Ni self-adatom on Ni(100) by transition-state theory on RPBE (remark: the same calculation in r2SCAN+rVV10 missed its lab check on barriers; the prefactor is assumed, and may be tenfold off) => adatom-surface atom exchange rate per path at 25 °C 8e-06 s⁻¹, adatom-surface atom exchange rate per path at 100 °C 0.028 s⁻¹, adatom-surface atom exchange rate per path at 250 °C 310 s⁻¹, adatom-surface atom exchange rate per path at 400 °C 54000 s⁻¹
amorphous HfF$_{4}$, ligand transfer F* + SiCl2(CH3)2 → Cl* + SiFCl(CH3)2, which hands Cl to a top Hf atom (originally bonded to 6 F), 1.39 nm² cell by transition-state theory on RPBE//r²SCAN+rVV10 (remark: r2SCAN+rVV10 missed its lab check on barriers; one site of one small amorphous model) => log10 of the reaction rate per free site (s⁻¹) from the gas at 1 Torr and 150 °C -12.5, log10 of the reaction rate per free site (s⁻¹) from the gas at 1 Torr and 250 °C -10.2, log10 of the reaction rate per free site (s⁻¹) from the gas at 1 Torr and 350 °C -8.5
non-crystalline In–Ga–Zn oxide with [In]:[Ga]:[Zn] = 3:1:2, In atom (bonded to 5 O at 2.08 to 2.27 Å), defect-free, quenched sample 7 by r²SCAN with semicore states (remark: such values missed their lab check, which had only other elements; a learned potential made the glass) => C_Q(¹¹⁵In) -228 MHz
a-SiO$_{2}$ with 4.1 surface OH sites per nm², etch step (*O)SiF3 + CF4(g) → *OCF3 + SiF4(g) (CF4 breaking the last Si-O back bond; once the site has reacted with 2 HF), at the Si that starts bonded to F at 1.56, F at 1.57, F at 1.57 and O at 1.60 Å, whose 1.60 Å bond breaks, 1.45 nm² cell by rev-vdW-DF2//r²SCAN+rVV10 (remark: r2SCAN+rVV10 missed its lab check on barriers; one patch of a glass that a learned potential made; one site of one small amorphous model; the surface is metastable, as it has a lower form) => E$_{a}$ (from the adsorbed state) 2.67 eV, relative TS energy (separated reactants = 0) 2.46 eV, reverse barrier height measured from the adsorbed product state 2.59 eV, max(E$_{later}$ − E$_{earlier}$) over all pairs of states on the reaction pathway, desorption included 2.67 eV